Hf3NbFe8 in R3m by DFT-r2SCAN → electronic density of states at the Fermi level N(EF) 0.55 per eV per atom
NdMn4Al8 in I4/mmm by DFT-r2SCAN → electronic density of states at the Fermi level N(EF) 0.32 per eV per atom
PdAu5In2 in Pbam by DFT-r2SCAN → electronic density of states at the Fermi level N(EF) 0.34 per eV per atom
Hf3MnIr2 in Cmmm by DFT-r2SCAN → electronic density of states at the Fermi level N(EF) 0.28 per eV per atom
Pd2PtZn in P4/mmm by DFT-r2SCAN → electronic density of states at the Fermi level N(EF) 1.01 per eV per atom
DyAg2In in Fm-3m by DFT-r2SCAN → electronic density of states at the Fermi level N(EF) 0.33 per eV per atom
Ba7Rh2Ag2 in P-1 by DFT-r2SCAN → electronic density of states at the Fermi level N(EF) 0.55 per eV per atom
LaRhSi in P213 by DFT-r2SCAN → electronic density of states at the Fermi level N(EF) 0.31 per eV per atom
TiMoS3 in P21/m by DFT-r2SCAN → electronic density of states at the Fermi level N(EF) 0.35 per eV per atom
LaY4Cu5 in P4/mmm by DFT-r2SCAN → electronic density of states at the Fermi level N(EF) 0.61 per eV per atom
Fe2Rh3Al in Cmmm by DFT-r2SCAN → electronic density of states at the Fermi level N(EF) 0.57 per eV per atom
Sr2RhO4 in I41/acd by DFT-r2SCAN → electronic density of states at the Fermi level N(EF) 0.37 per eV per atom
Cu2Au3Ga in Cmmm by DFT-r2SCAN → electronic density of states at the Fermi level N(EF) 0.29 per eV per atom
LaIr2GaP in P4/nmm by DFT-r2SCAN → electronic density of states at the Fermi level N(EF) 0.57 per eV per atom
Mn3FePd12 in P4/mmm by DFT-r2SCAN → electronic density of states at the Fermi level N(EF) 0.76 per eV per atom
BaCuP in P63/mmc by DFT-r2SCAN → electronic density of states at the Fermi level N(EF) 0.077 per eV per atom
La3Al2Ge4 in C2/m by DFT-r2SCAN → electronic density of states at the Fermi level N(EF) 0.45 per eV per atom
Nb2Mo4Ge3C3 in C2/c by DFT-r2SCAN → electronic density of states at the Fermi level N(EF) 0.59 per eV per atom
La4Pd2Cu5 in P2/m by DFT-r2SCAN → electronic density of states at the Fermi level N(EF) 0.63 per eV per atom
TiCrMn2 in Fm-3m by DFT-r2SCAN → electronic density of states at the Fermi level N(EF) 0.89 per eV per atom
Na3InBi2 in P21/c by r2SCAN+rVV10 → electronic density of states at the Fermi level N(EF) 0.003 per eV per atom
SmIrIn2 in Cmcm by DFT-r2SCAN → electronic density of states at the Fermi level N(EF) 0.58 per eV per atom
Ti2Mn4Ge3C3 in C2/c by DFT-r2SCAN → electronic density of states at the Fermi level N(EF) 0.28 per eV per atom
Sr2Pt4Si3Sb in P-4m2 by DFT-r2SCAN → electronic density of states at the Fermi level N(EF) 0.40 per eV per atom